Computed values

Compound, System, Method, Remark, Fermi contact term for ⁶⁹Ga [MHz], ⁶⁹Ga anisotropic hyperfine parameter b (A∥ = a + 2b) [MHz]
GaN, "arsenic–manganese defect pair (AsN–MnGa), charge -1, spin 5/2, about C3v symmetry, nucleus: Ga with 4 N at 1.95 to 1.96 Å, 4.64 Å from the atom with the most spin", r²SCAN on HSE06 geometries, the isotropic part lacks core polarization; in a test radical the isotropic part was over 25% off the all-electron value, 24.9, 1.06